Crystal	Space group	Method	Calculated band-gap energy [eV]
Sr<sub>4</sub>RaO<sub>5</sub>	C2/m	DFT-HSE06	4.32
Mn<sub>2</sub>BaN<sub>3</sub>	Cmcm	TM	0.00